Computed values

When monoclinic Fe2 Ni1 Pt3 (space group C2/m) is calculated with PBEsol+DMFT, the calculated band-gap energy is 0.00 eV.
We ran rigid-ion Morse (force field) on Mg1 O1 (+1.5% strain applied along the [111] axis) and found that its energy difference ΔE with respect to the unstrained lattice is 1.751 meV atom⁻¹ and its longitudinal stress in uniaxial tension (+) or compression (−) is 3.959 GPa.
We ran PBEsol on tetragonal ordered ZnSe0.5Te0.5 (space group I-42d) and found that its incompressibility is 57 GPa.
We ran HSE06+D3(BJ) on InGaO3 (space group Cmc21) (+1.5% uniaxial strain along [100], other dimensions held) (remark: without LO-TO splitting) and found that its highest-frequency Γ mode without LO–TO splitting is 732 1/cm.
When orthorhombic Al1 Ga5 P4 Sb2 (space group Pmm2) is calculated with HSE06, the calculated band-gap energy is 1.02 eV.
When trigonal Mg2 Se5 Te1 Zn4 (space group P3m1) is calculated with r2SCAN, the formation energy from the elements is -0.98 eV/atom.
When hexagonal As1 Cs1 Zn1 (space group P-6m2) is calculated with PBEsol, the reciprocal of the direction-averaged inverse hole effective mass is 0.153 m_0, the Voigt–Reuss–Hill shear modulus is 21.62 GPa, the modulus of elasticity (Hill average) is 53.30 GPa, the stiffness matrix element C11 is 86.31 GPa and the stiffness matrix element C12 is 27.80 GPa.
We ran optB88-vdW+U on tetragonal In2 Se4 Zn1 (space group P-42m) (+2% equibiaxial strain in (001)) and found that its energy difference ΔE with respect to the unstrained lattice is 2.874 meV atom⁻¹ and its average in-plane normal stress (+ tensile, − compressive) is 0.867 GPa.